Simulation summary

Q: What does r2SCAN meta-GGA give for KAlO2 (R-3m)?
A: The ρ is 3.65 g/cm^3, the E_hull (compound itself excluded from the hull) is 212 meV/atom and the cohesion energy is 5.13 eV atom⁻¹.

Q: What does r2SCAN meta-GGA give for Cs2Ta3ReO12 (P4332)?
A: The ρ is 6.97 g/cm^3, the E_hull (compound itself excluded from the hull) is -8 meV/atom and the cohesion energy is 6.43 eV atom⁻¹.

Q: What does r2SCAN meta-GGA give for Ta2Co2AlSb (I-42d)?
A: The ρ is 10.61 g/cm^3 and the cohesion energy is 5.57 eV atom⁻¹.

Q: What does r2SCAN meta-GGA give for Al3VO6 (P2)?
A: The ρ is 4.24 g/cm^3, the E_hull (compound itself excluded from the hull) is 42 meV/atom and the cohesion energy is 6.35 eV atom⁻¹.

Task: estimate the r2SCAN+rVV10 result for Ru2Ba5O9I2 (P63mc, hexagonal).
Answer: ρ 5.48 g/cm^3, E_hull (compound itself excluded from the hull) 30 meV/atom and cohesion energy 5.24 eV atom⁻¹

Q: What does r2SCAN meta-GGA give for Zr5Se4 (I4/m, tetragonal)?
A: The ρ is 6.40 g/cm^3, the E_hull (compound itself excluded from the hull) is 108 meV/atom, the cohesion energy is 5.56 eV atom⁻¹ and the density of states at the Fermi level is 0.64 per eV per atom.

Q: What does r2SCAN meta-GGA give for τ1-Al3Fe3Si2?
A: The ρ is 5.14 g/cm^3, the E_hull (compound itself excluded from the hull) is 20 meV/atom, the cohesion energy is 4.52 eV atom⁻¹ and the density of states at the Fermi level is 0.23 per eV per atom.

Task: estimate the r2SCAN meta-GGA result for Hf10InLa6Se6S20 (C2/m, monoclinic).
Answer: ρ 6.04 g/cm^3, E_hull (compound itself excluded from the hull) 9 meV/atom, cohesion energy 5.77 eV atom⁻¹ and density of states at the Fermi level 0.28 per eV per atom

Q: What does r2SCAN+rVV10 give for AlAgGe2S4 (P21/c, monoclinic)?
A: The ρ is 3.98 g/cm^3, the E_hull (compound itself excluded from the hull) is 72 meV/atom and the cohesion energy is 3.94 eV atom⁻¹.

Measurements on MnScSi (Fe2P type, P-62m) find a density of 4.44 g/cm³ (X-ray density, X-ray diffraction).
Q: What does r2SCAN meta-GGA give for MnScSi (Pnma, orthorhombic)?
A: The ρ is 4.28 g/cm^3, the E_hull (compound itself excluded from the hull) is -35 meV/atom, the cohesion energy is 4.65 eV atom⁻¹ and the density of states at the Fermi level is 0.61 per eV per atom.

Q: What does r2SCAN+U give for IrSc2Cu3O6 (C2/m, monoclinic)?
A: The ρ is 6.38 g/cm^3 and the E_hull (compound itself excluded from the hull) is 84 meV/atom.

In the lab, CuGaO2 (R-3m) shows a density of 6.034 g/cm³ (X-ray).
Task: estimate the r2SCAN meta-GGA result for delafossite copper gallium oxide.
Answer: ρ 6.30 g/cm^3, E_hull (compound itself excluded from the hull) -12 meV/atom and cohesion energy 4.61 eV atom⁻¹

Q: What does DFT (PBEsol) give for MoRe2B (Cmcm)?
A: The ρ is 16.04 g/cm^3 and the density of states at the Fermi level is 0.44 per eV per atom.

Task: estimate the r2SCAN+rVV10 result for TlPa3O8 (P-3m1).
Answer: ρ 9.60 g/cm^3, E_hull (compound itself excluded from the hull) -6 meV/atom and cohesion energy 7.32 eV atom⁻¹

Task: estimate the r2SCAN+rVV10 result for PtIn2O4 (P21/c).
Answer: ρ 9.33 g/cm^3, E_hull (compound itself excluded from the hull) 142 meV/atom and cohesion energy 4.67 eV atom⁻¹

Q: What does r2SCAN+rVV10 give for Sc2TeSe2 (R-3m, rhombohedral)?
A: The ρ is 4.84 g/cm^3, the E_hull (compound itself excluded from the hull) is 76 meV/atom and the cohesion energy is 4.99 eV atom⁻¹.